When the complex formed by cadmium replacing gallium and cadmium replacing gallium in hexagonal GaN (charge +1, spin 3/2, about C1 symmetry, nucleus: Cd with 4 N at 2.12 to 2.23 Å, part of the defect, 2.17 Å from the atom with the most spin) is calculated with HSE06 hybrid DFT (remark: the isotropic part lacks core polarization), the isotropic hyperfine parameter a(¹¹¹Cd) is 262 MHz and the anisotropic ¹¹¹Cd hyperfine coupling constant b (A∥ = a + 2b) is 11.4 MHz.